DFT results

1. AgCu2SbSe4 [I-4]: HSE06 calculated electronic band gap 0.0 eV